Calculated properties

formula & symmetry & case & functional & remark & result \\
\hline
Ti2AlN & R3m & - & r2SCAN & - & heat of formation -1.3 eV per atom \\
monoclinic PbIn2Br2I2 & C2/m & +0.8% biaxial strain parallel to (100) & PBEsol & - & calculated E_g (direct) 1.384 eV \\
hexagonal Zn5Au & P-62m & -1% biaxial strain parallel to (0001) & HSE06 & - & calculated band gap E_g 0.0 eV \\
SiTe2 & Ibam & at 6 GPa & LDA & - & calculated band gap E_g 0.0 eV \\
cubic ordered Hg0.75Cd0.25S & P-43m & - & PBEsol & - & lowest optical-branch frequency at the BZ center (negative for an imaginary mode) 23.46 cm⁻¹ \\
rhombohedral RbNS3 & R3m & - & PBEsol & - & lowest optical-branch frequency at the BZ center (negative for an imaginary mode) 59.33 cm⁻¹ \\
Si6GeCSn4 & C2 & - & LDA & doubtful: it includes the strain energy of another functional's geometry & mixing energy relative to Si3GeSn2 and Si3CSn2 in the Imm2 structure -28.77 meV/atom \\
orthorhombic Ni2W & Cmcm & - & HISS & - & atomic volume 12 Å^3/atom \\